1. C₂₀H₁₆F₈I₄O₄ [P-1, triclinic]: r2SCAN+rVV10 shifted to the HSE06 gap 589 nm refractive index along an indicatrix axis inclined at 22° to a 1.58, n(589 nm, E nearly ⊥ ac) 1.79, RI at 589 nm (7° from the c axis) 1.91
2. CsTc₂F₁₁ [Ibam, orthorhombic]: r²SCAN mean net atomic charge of Cs from Bader analysis 0.97 e, mean net atomic charge of Tc from Bader analysis 2.72 e, mean net atomic charge of F from Bader analysis -0.58 e